First-principles data

[r²SCAN] Nb3Ir/amorphous Al2O3 (remark: a learned potential made the glass; this method failed a lab check: effective work function on HfO₂): effective work function of the metal on the dielectric = 4.025 eV
[HSE] Sb substituting for N at the Pt(001)/GaN(0001) interface, 1.42×10¹⁴ per cm² (remark: a nearly equal site gives another shift; the cell has a built-in field; a lone dopant may differ; an idealized interface; the same calculation in r2SCAN failed its lab check on Si and Ge): Schottky barrier height for electrons = 0.97 eV, valence-band Schottky barrier = 2.23 eV
[r²SCAN+rVV10] tetragonal ZnSnAs2(110)/tetragonal CdSnAs2(110) interface: reversible work per unit area to separate the interface into two free surfaces = 1.47 J m-2, minimum distance across the interface = 2.47 Å, dipole at the interface = 0.08 eV
[r²SCAN+rVV10] hexagonal Co(0001)/cubic GaSb(110) interface: minimum interfacial distance = 2.41 Å, interfacial dipole energy = 0.73 eV
[HSE06 with spin–orbit coupling] In0.625Ga0.375As0.6875P0.3125/InxAl1−xP (x = 0.9375) heterojunction (substrate: InP(110)): E_c(In0.9375Al0.0625P) - E_c(In0.625Ga0.375As0.6875P0.3125) = 0.282 eV, E_v(In0.625Ga0.375As0.6875P0.3125) - E_v(In0.9375Al0.0625P) = 0.384 eV, theoretical energy gap of In0.625Ga0.375As0.6875P0.3125 = 0.802 eV, theoretical energy gap of In0.9375Al0.0625P = 1.468 eV
[r²SCAN with HSE06 band edges] interface between PdGa5 and AlN(000-1) (remark: this method failed its lab check): E_c − E_F at the interface = 2.86 eV, E_F − E_v at the interface = 2.75 eV
[r²SCAN] crystalline HfNbC2/amorphous HfO2, with 7 interfacial O atoms per nm² (remark: a learned potential made the glass): workfunction of the detached gate metal = 5.266 eV
[r²SCAN with HSE06 band edges] Nb3Sb on 6H-SiC(0001) (remark: this method failed its lab check): E_c − E_F at the interface = 0.76 eV, E_F − E_v at the interface = 2.15 eV
[r²SCAN+rVV10 with HSE06 band edges] monoclinic InGa3N4(010) [wurtzite (11-20)] on a cubic Si(100) substrate: E_v(InGa3N4) - E_v(Si) = -1.77 eV, E_c(InGa3N4) - E_c(Si) = -0.70 eV
[r²SCAN] interface between Au3Cu and AlGaN2(0001): interfacial energy = 1.30 J m-2
[r²SCAN+rVV10 with HSE06 band edges] orthorhombic FeP2(101) on a tetragonal Pb2ZrTiO6(110) [perovskite (100)] substrate: E_v(FeP2) - E_v(Pb2ZrTiO6) = 1.45 eV
[r²SCAN with HSE06 band edges] interface between WGe2 and AlN(10-10) (remark: this method failed its lab check): E_c − E_F at the interface = 2.27 eV, E_F − E_v at the interface = 3.34 eV
[r²SCAN with HSE06 band edges] largely disordered Tl3Nb on amorphous HfO2 with 2 O/nm² between them (remark: a learned potential made the glass; doubtful): E_F − E_v at the interface = 3.831 eV
[r²SCAN] tellurium replacing silicon at the interface between TiSi(111) and Si(001), 0.56×10¹⁴ per cm² (remark: an idealized interface; this method failed its lab check): E_seg (from bulk Si) = -1.70 eV, energy of segregation to the interface from within TiSi = -1.84 eV, Schottky barrier height change for electrons relative to the clean interface = -0.11 eV
[r²SCAN+rVV10] orthorhombic RuGa2(111)/mullite-type Bi2Al4O9(010) interface: work per unit area to separate the interface into two free surfaces = 0.65 J m-2, minimum interfacial distance = 1.92 Å, interfacial dipole energy = 0.66 eV
[r²SCAN with HSE06 band edges] interface between WSi2 and Si(100), with segregated Zn (remark: this method failed its lab check): E_c − E_F at the interface = 0.61 eV, E_F − E_v at the interface = 0.50 eV
[r²SCAN+rVV10] cubic GaSb(110) on a cubic InP(110) substrate: E_v(GaSb) - E_v(InP) = 1.00 eV
[r²SCAN+rVV10] rhombohedral Ge4As2Te7(0001)/trigonal BaMg2Sb2(0001) interface: work per unit area to separate the interface into two free surfaces = 0.49 J m-2, minimum interfacial distance = 2.96 Å, interfacial dipole energy = 0.09 eV
[r²SCAN] interface between RhSn and Ge(111): interfacial energy = 0.30 J m-2
[r²SCAN] NbGe2 on N-terminated diamond(110): interfacial energy = 5.54 J m-2
[r²SCAN] ScRh on InGaP2(001): interfacial energy = 0.21 J m-2
[r²SCAN+rVV10] HfO2(−111) (baddeleyite structure)–Ag(001) interface: interlayer distance at the interface = 1.94 Å
[r²SCAN with HSE06 band edges] interface between Ir and 4H-SiC(000-1) (remark: this method failed its lab check): E_c − E_F at the interface = 1.01 eV, E_F − E_v at the interface = 2.13 eV; vs observed: Ir on SiC (4H): Schottky barrier for electrons = 1.35 eV (film, n-type epilayer, C-V)
[r²SCAN+rVV10 with HSE06 band edges] P-4m2 CdZnTe2(100) [zincblende (110)] on Pnma YF3(010): E_v(CdZnTe2) - E_v(YF3) = 5.57 eV, E_c(CdZnTe2) - E_c(YF3) = -3.22 eV
[r²SCAN+rVV10] fcc Ac(100)/hexagonal BeO(10-10) interface: minimum interfacial distance = 2.75 Å, interfacial dipole energy = -0.06 eV
[HSE06 with spin–orbit coupling] AlAs1−xPx (x = 0.5)/AlAs heterojunction (substrate: AlAs0.6875P0.3125(001)): E_c(AlAs) - E_c(AlAs0.5P0.5) = 0.149 eV, E_v(AlAs0.5P0.5) - E_v(AlAs) = -0.260 eV, theoretical energy gap of AlAs0.5P0.5 = 2.007 eV, theoretical energy gap of AlAs = 1.896 eV
[r²SCAN+rVV10] P21 HfZrO4(001) [ferroelectric hafnia (100)] on R-3m CdCN2(01-12): work per unit area to separate the interface into two free surfaces = 1.00 J m-2, minimum interfacial distance = 2.16 Å, interfacial dipole energy = 0.92 eV
[r²SCAN+rVV10 with HSE06 band edges] Li3PO4(110) (lithiophosphate structure)–Cu(001) interface: E_c − E_F at the interface = 4.26 eV
[r²SCAN] interface between BaSi and Si(111), with segregated P: interfacial energy = 0.12 J m-2
[r²SCAN+rVV10 with HSE06 band edges] hexagonal GdInO3(10-10) on an orthorhombic InI(001) substrate (remark: 4f levels left out): E_v(GdInO3) - E_v(InI) = -2.92 eV, E_c(GdInO3) - E_c(InI) = -0.79 eV
[r²SCAN+rVV10] orthorhombic Cu2SnTe3(010)/pyrochlore Lu2Sn2O7(110) interface: minimum interfacial distance = 1.86 Å, interfacial dipole energy = 0.06 eV
[r²SCAN+rVV10 with HSE06 band edges] orthorhombic CuTe(001)/tetragonal SnF4(001) Schottky contact (remark: this method failed a lab check: a barrier's change between two metals on one substrate): E_c − E_F at the interface = 0.09 eV, E_F − E_v at the interface = 5.45 eV